First-principles data

With r²SCAN, we obtain for an O atom (bonded to 3 Ga; 2.75 Å from the defect) at an O vacancy (charge 0; the missing O was bonded to 3 Ga; nearest metals Ga at 1.5 Å, Ga at 1.7 Å, Ga at 2.2 Å, Ga at 3.3 Å and Ga at 3.5 Å) in Ga2O3 (amorphous) (remark: such values missed their lab check; a learned potential made the glass) a NQCC C_Q for ¹⁷O of 6.52 MHz and an asymmetry parameter η of the electric field gradient tensor of 0.60. Calculations on an O atom (bonded to 1 In and 2 Ga; to 1 In, 1 Ga and 2 Zn without the defect; 1.56 Å from the defect) at interstitial H (charge -1; as a hydroxyl; nearest metals Zn at 2.6 Å, Zn at 2.6 Å, Ga at 2.6 Å, Ga at 2.6 Å and In at 2.9 Å) in a-In–Ga–Zn–O with cation ratio In:Ga:Zn = 1:1:2 with r²SCAN (remark: such values missed their lab check; a learned potential made the glass; metals trap two of the electrons, and in HSE06 such forms are almost never as stable as charge +1; includes a lasting rearrangement of the glass) yield a NQCC C_Q for ¹⁷O of -3.90 MHz and an asymmetry parameter η of the electric field gradient tensor of 0.79. With HSE06 on r2SCAN geometries, we obtain for an O atom (bonded to 2 In and 1 Zn; 3.00 Å from the defect) at interstitial H (charge -1; as H on metal; nearest metals Zn at 1.7 Å, In at 2.0 Å, Zn at 2.4 Å, Ga at 3.2 Å and In at 3.2 Å) in amorphous In-Ga-Zn oxide (In:Ga:Zn = 4:2:3) (remark: such values missed their lab check; a learned potential made the glass; usually not the lowest form at this charge) a NQCC C_Q for ¹⁷O of 5.72 MHz. Calculations on an O atom (bonded to 2 In and 1 Zn; 2.93 Å from the defect) at an O vacancy (charge +2; the missing O was bonded to 1 Ga and 3 Zn; nearest metals Zn at 2.1 Å, Zn at 2.6 Å, Zn at 2.7 Å, Ga at 2.9 Å and In at 3.5 Å) in InGaZnO4 (amorphous) with LAK on r2SCAN geometries (remark: such values missed their lab check; a learned potential made the glass) yield a NQCC C_Q for ¹⁷O of 6.20 MHz.